First-principles data

| formula | system | functional | remark | result |
|---|---|---|---|---|
| (110) face of GaP with no preadsorbed species | etch step *GaCl + Cl2(g) → *GaCl-Cl + Cl (on 1 P), where Cl is shared with Ga (Cl2 splitting its Cl-Cl bond; once the site has reacted with 1 Cl2), cell area 1.25 nm² | r2SCAN+rVV10 | the molecule first splits at other atoms; the saddle covers only a later part of the step; charges from the smooth valence density | total Bader charge of the gas-derived atoms at the transition state -1.17 e |
| (101) face of α-cristobalite SiO<sub>2</sub> carrying 4.9 NH<sub>2</sub> per nm² | etch step (*O)3SiF + HF(g) → (*O)2SiF2 + *OH (HF breaking the Si-O back bond, with a neighbouring group of the surface as the proton's relay), cell area 1.63 nm² | r2SCAN+rVV10 | the surface is metastable, as it has a lower form; charges from the smooth valence density | net Bader charge on the atoms originating from the gas, with the products adsorbed -0.36 e |
| (0001)-oriented β-Si<sub>3</sub>N<sub>4</sub> covered by NH<sub>2</sub> and NH species at respective areal densities of 6.0 and 6.0 per nm² | etch step (*N)2SiF2 + PF3(g) → (*N)SiF3 + *N(PF2) (PF3 breaking the Si-N back bond; once the site has reacted with 1 HF; the site also has a dative bond to *NH2), cell area 1.50 nm² | r2SCAN+rVV10 | other bonds change too; charges from the smooth valence density | net Bader charge on the atoms originating from the gas, with the products adsorbed -0.26 e |